Formula & Symmetry & Case & Functional & Remark & Formation energy from the elements [eV/atom] & measured \\
\hline
Co$_4$In$_3$PbSn$_4$ & Amm2, no. 38 & - & r²SCAN & - & 0.13 & - \\
AlCu$_4$Ni$_2$ & R3m, no. 160 & - & r²SCAN & - & -0.03 & - \\
S$_{10}$Sn$_3$V$_2$ & C2/m, no. 12 & atomically thin sheet, 1-layer slab & rVV10 & - & -0.55 & - \\
Ge$_3$HfPd$_3$Sc$_2$ & Amm2, no. 38 & - & HSE & doubtful: it includes the strain energy of another functional's geometry & -1.04 & - \\
Ca3Y3AsP2S3 & Cm & - & PET-MAD-S 1.6 (machine-learned potential) & - & -2.09 & - \\
CdSTe$_3$Zn$_3$ & R3m, no. 160 & - & GGA-PBEsol & - & -0.43 & - \\
CaPPt$_3$ & I4mm, no. 107 & - & PET-OMat-S (machine-learned potential) & - & -0.88 & - \\
CoCuP$_2$Sr$_2$ & P$\bar{6}$m2, no. 187 & - & r²SCAN & - & -0.81 & - \\
B$_4$BaPt$_4$ & I4/m, no. 87 & - & mBEEF & doubtful: it includes the strain energy of another functional's geometry & -0.42 & - \\
Ca3As2P & P-62m & - & r²SCAN & - & -1.28 & - \\
AgGaZn & P3m1, no. 156 & - & GGA-PBEsol & - & -0.02 & - \\
HfAuAl & P63/mmc & - & GGA-PBEsol & - & -0.57 & - \\
BRu & I4$_1$md, no. 109 & - & optPBE-vdW & doubtful: it includes the strain energy of another functional's geometry & -0.22 & - \\
L12 Ir$_3$Ti & Pm$\bar{3}$m, no. 221 & - & vdW-DF-C09 & doubtful: it includes the strain energy of another functional's geometry & -0.74 & - \\
Li$_3$O$_3$PS & Cm, no. 8 & - & HSE & doubtful: it includes the strain energy of another functional's geometry & -2.09 & - \\
Al$_2$Ga$_5$Sb$_7$ & I$\bar{4}$m2, no. 119 & - & r2SCAN+D3(BJ)-ATM & - & -0.21 & - \\
SrNiCu2 & R-3m & - & TM & doubtful: it includes the strain energy of another functional's geometry & 0.06 & - \\
Ag$_3$CsSe$_2$ & C2/m, no. 12 & - & PET-OMat-S (machine-learned potential) & - & -0.44 & - \\
Co4NiAg3 & Cmmm & - & GGA-PBEsol & - & 0.41 & - \\
Ru4CuAl5 & P4/m & - & r2SCAN+SOC & doubtful: it includes the strain energy of another functional's geometry & -0.72 & - \\
CoMn$_2$Mo$_2$V & C2/m, no. 12 & - & r2SCAN+rVV10 & doubtful: the reference from which the result counts may be unsound & 0.08 & - \\
MgPb$_4$S$_4$Se$_4$Sn$_2$Zn & Pm, no. 6 & - & r²SCAN & doubtful: it includes the strain energy of another functional's geometry & -0.67 & - \\
H$_4$IP & P4/nmm, no. 129 & - & DFT-LDA & doubtful: it includes the strain energy of another functional's geometry & -0.27 & formation enthalpy = -69 kJ/mol (tetragonal, 298 K) \\
Nb2WS4Se2 & Cm & - & rVV10 & - & -0.94 & - \\